formula & space group & case & theory & remark & result \\
\hline
reaction Ta(N(CH3)2)5* + H* → Ta(N(CH3)2)4* + HN(CH3)2* on Al-terminated Al3Ta(110) & - & - & harmonic transition-state theory on rev-vdW-DF2 & this method missed its lab check on barriers; the saddle is only one stage's, and another may be higher; DFT didn't follow the whole path & log10 kb (s⁻¹ per site, unit coverages) at 300 °C -6.2 \\
a 4-atom Ru cluster on bare wurtzite ZnO(10-10) & - & unreacted with the surface & PBEsol & the same calculation in r2SCAN+rVV10 missed its lab check; its magnetic state differs between methods & energy of the heaped or upright form less the flat-lying form 0.39 eV \\
fluorinated monoclinic HfO2(-111), with 18.3 F per nm² & - & ligand transfer F* + SiCl3(CH3) → Cl* + SiFCl2(CH3), which hands Cl to a top Hf atom (originally bonded to 5 F and 3 O), 1.31 nm² cell & RPBE//r²SCAN+rVV10 & r2SCAN+rVV10 missed its lab check on barriers; the starting site has a lower form; the surface is metastable, as it has a lower form & E(TS) − E(adsorbed state) 1.56 eV; saddle-point energy relative to the separated reactants 1.89 eV; Ea,rev (from the adsorbed products) 0.63 eV \\
substrate-free Hf0.5Zr0.5O2 film 6 cation layers thick, cut parallel to the (-111) plane of the monoclinic P21/c crystal & - & Hf and Zr in alternate planes, bare, doped with 2 Y for Hf and 1 O vacancy per 44 Å² cell, dopants in the outermost cation layer & r²SCAN+rVV10 & not checked against measurements; the k-mesh can miss a band edge & ionization potential (IP) at the face nearest the dopants 5.71 eV; far-side ionization potential (IP) 6.83 eV; electron affinity of the surface near the dopants 1.79 eV; electron affinity Eea of the film face away from the dopants 2.91 eV; calculated band-gap energy (counting any surface states) 3.9 eV \\
Σ33 (714)[11-2] symmetric tilt grain boundary in fcc Ir & - & - & r²SCAN + Landauer transport & this method missed its lab check & areal resistance 0.543 fΩ m²; mean electron reflectance 52.6 %; areal Landauer conductance 0.9681 ×10¹⁵ S/m² \\
TiO2 (anatase, 8 f.u. cell, 5 Hf in place of Ti) & - & one special quasirandom structure, stress-free, space group P2, ideal anatase axes ordered a ≤ b, monodomain, fixed strain, T = 0 K & r²SCAN+rVV10 with PBEsol's Born charges and ε∞ & this method missed its lab check & effective k value along b over ±1 MV/cm 22.9; ΔPb from 0 to 1 MV/cm (E ∥ b) 1.94 μC/cm2; stored energy density U under an electric field of 1 MV/cm along b 0.97 J/cm³ \\
OH adsorbed on the Rh(111) surface precovered with 6.0 × 10^14 O atoms/cm² & - & slab area 1.01 × 10⁻¹⁴ cm² per cell & optB88-vdW//rev-vdW-DF2 & the same calculation in rev-vdW-DF2 missed its lab check on clean surfaces & reaction energy of formation from gaseous H2O and gaseous H2 0.32 eV; change in adsorbate binding energy from the clean surface (positive = weakened, negative = strengthened) 0.37 eV \\
Si4O5N2 (amorphous) & - & one H2 molecule, at the migration bottleneck of one glass model, inside a ring with 7 Si, 3 N and 4 O members, centred 2.22 Å from the nearest atom before gas insertion, tightest contact 2.25 Å from guest H to host O & PBE0-D3(BJ) on r²SCAN+rVV10 geometries & not checked against measurements; a learned potential made the glass & energy barrier for permeation from the gas phase to the highest saddle point on the most favourable path through the glass 0.20 eV; activation energy for diffusion, from the most stable site to the top of the easiest path through the glass 0.34 eV \\
Al(CH3)3F adsorbed on Ru(0001) & - & - & r²SCAN+rVV10//rev-vdW-DF2 & the same calculation in rev-vdW-DF2 missed its lab check; a bond is so stretched that an adsorbate may be little more than its pieces; a pose with a barely broken bond is lower; some starts fell apart, so it may be short-lived & ΔE_form (ref. Al(s), CH4(g), HF(g), H2(g)) -2.11 eV \\
a-InGaZnO4 & - & Zn atom (bonded to 4 O; 3.99 Å from the defect) at an O vacancy (charge 0; the missing O was bonded to 1 In, 1 Ga and 2 Zn; nearest metals Ga at 1.5 Å, Zn at 1.7 Å, In at 2.3 Å, Zn at 2.6 Å and Zn at 3.3 Å) & r2SCAN & not checked against measurements; a learned potential made the glass; with the core hole its sign may differ & Zn 1s BE shift (initial state only) vs. mean Zn BE of the defect-free film 0.46 eV; ΔEB(Zn 1s, initial state) with respect to the same site in the defect-free cell 0.02 eV \\
Langmuir–Hinshelwood step Ti(CH3)Cl3* + H* → Ti(CH3)Cl2* + HCl* on the Al-terminated (110) face of γ-TiAl & - & - & rev-vdW-DF2 & this method missed its lab check & barrier height from the separately adsorbed reactants 2.23 eV \\
bare NiAl(110) surface & - & surface Al atom (bonded to 6 Ni and 3 Al, and to F of the adsorbate; 0.1 Å above the adsorbate-free surface's top heavy atom) beside reacted CF2 (split into CF (on Al and Ni) and F (on Al)), surface coverage 1.08 nm⁻² & PBEsol ΔSCF on r²SCAN+rVV10 geometries & its lab check passed, but had no case like this; other products may be lower & ΔEB(Al 2p3/2) relative to the substrate line 0.46 eV \\
amorphous In-Ga oxide (In:Ga = 1:5) & - & Ga atom (bonded to 4 O; 3.99 Å from the defect) at interstitial H (charge -1; as a hydroxyl; nearest metals Ga at 2.6 Å, Ga at 2.6 Å, In at 2.8 Å, Ga at 3.1 Å and Ga at 3.1 Å) & r2SCAN & not checked against measurements; a learned potential made the glass; metals trap two of the electrons, and in HSE06 such forms are almost never as stable as charge +1; without the cell's charged background, about 0.2 eV higher per unit of positive charge; with the core hole its sign may differ & Ga 1s BE shift (initial state only) vs. mean Ga BE of the defect-free film 0.00 eV; ΔEB(Ga 1s, initial state) with respect to the same site in the defect-free cell -0.12 eV \\
NiCl2 (10-14) surface & - & reaction Ni* + 2 Cl* + en(g) → Ni vacancy + NiCl2(en)(g) (en = ethylenediamine) at a top Ni atom (originally bonded to 5 Cl), periodic surface cell, 1.44 nm² in area & rev-vdW-DF2//r²SCAN+rVV10 & not checked against measurements & overall reaction energy per removed atom 0.85 eV \\
the reaction MoO2Cl2* + BH2* → MoO2Cl* + BH2Cl* on Mo(110) & - & - & harmonic transition-state theory on RPBE//rev-vdW-DF2 & no saddle was found on the path & lg(kf/s⁻¹) at 200 °C, site-normalised, unit coverages 2.2; lg(kf/s⁻¹) at 300 °C, site-normalised, unit coverages 4.1; lg(kf/s⁻¹) at 400 °C, site-normalised, unit coverages 5.4; log10 kb (s⁻¹ per site, unit coverages) at 300 °C 7.9 \\
zinc-blende GaAs & F-43m & Ga on As's site, charge +1, spin 3/2, about Td symmetry, nucleus: Ga with 4 As at 2.45 to 2.46 Å, 4.72 Å from the atom with the most spin, mean of 12 alike & DD-PBE0 on HSE06 geometries & the ground state is unsure; the isotropic part lacks core polarization & ⁶⁹Ga isotropic hyperfine coupling -3.64 MHz; ⁶⁹Ga anisotropic hyperfine parameter b (A∥ = a + 2b) -0.14 MHz \\
Al3Zr & I4/mmm & Zr on Al's site, the 4d Al site, D023 structure & r2SCAN & - & defect relaxation volume (200-site supercell) 11.4 Å³; minimum interatomic distance between the defect atom and Al 2.90 Å; Bader charge on the Zr point-defect atom 0.84 e \\
bare ruthenium(0001) versus amorphous SiO2, OH coverage 4.1 nm⁻² & - & initial uptake of (ethylcyclopentadienyl)(pyrrolyl)ruthenium after the inhibitor bis(dimethylamino)dimethylsilane (100 Pa; a full layer wherever it stays), under 10 Pa of precursor & transition-state theory on r²SCAN+rVV10 (no better than guessing on published processes) & this method missed its lab check on sticking probabilities; first steps on ideal surfaces, not a film's selectivity; one patch of a glass that a learned potential made; the slab has a lower form; this approach missed its lab check on selectivity; uptake on Ru(0001) may be too high; uptake on SiO2 is rough & log10 of the relative uptake rate on Ru(0001) versus SiO2 at 150 °C 5.3; log10 of the relative uptake rate on Ru(0001) versus SiO2 at 250 °C 3.3; log10 of the relative uptake rate on Ru(0001) versus SiO2 at 350 °C 2.0 \\
SiFI3/PtSi(011), Si-terminated, axes b < a < c & - & - & rev-vdW-DF2 & a pose with a barely broken bond is lower; some starts fell apart, so it may be short-lived & F-Si bond length of the adsorbed species 1.60 Å; r_max(Si–I), adsorbate-internal bonds 2.45 Å \\
beta-Si3N4 & - & N_i defect, Cs-symmetric defect, net charge +2 & RPBE at r²SCAN's lattice & - & N–N bond length at the defect 1.187 Å \\
interstitial H2 in an amorphous In–Ga–Zn oxide with atomic ratio In:Ga:Zn = 2:3:1 & - & EF at the CBM, relative to H2 gas & HISS & a learned potential made the glass; not checked against measurements & standard deviation of the formation energy across sites next to voids where H2 remains intact (q = 0) 0.14 eV \\
bare C54-TiSi2(001) & - & full inhibitor layer of aniline (bound by aniline → C6H6N* + H*), 1.57 nm² cell, 4.5 molecules per nm² & r²SCAN+rVV10 & the full layer is bonded otherwise than a lone molecule; the slab has a lower form & mean surface-adsorbate N-Ti bond length 1.97 Å; mean fragment charge (Bader) for the largest adsorbed piece of a molecule -0.48 e; supercell dipole moment change from the uninhibited surface, positive when the positive end points to the vacuum -0.07 e Å \\
amorphous In-Ga-Zn oxide (In:Ga:Zn = 1:2:1) & - & O atom (neighbours Zn at 1.98 Å (which has 5 O), Ga at 2.01 Å (5 O), In at 2.18 Å (5 O), In at 2.25 Å (5 O); 2.79 Å from the defect) at an O vacancy (charge +2; the missing O was bonded to 3 In; nearest metals In at 2.3 Å, In at 2.5 Å, In at 2.7 Å, Ga at 3.3 Å and Ga at 3.9 Å) & LAK ΔSCF on r²SCAN geometries & not checked against measurements; a learned potential made the glass; without the cell's charged background, about 0.2 eV higher per unit of positive charge & O 1s XPS binding energy shift vs. the mean over O atoms in the defect-free film 0.23 eV \\
SiO2 glass with six Si atoms per OH group (represented by Si36O75H6) & - & reaction Si-O + HCl → Si-Cl + H-O of one molecule with one Si-O bond, for one 1.61 Å Si–O bond chosen for its low-energy transition state, attacked Si coordinated by 4 O, leaving O by 2 Si, Si–O–Si angle 140° & PBE0-D3(BJ) on r²SCAN+rVV10 geometries & the glass is a bond-switching model; the highest of 2 saddles; a higher saddle may lie on the way & calculated Γ-point band gap of the cell at the transition state 7.59 eV \\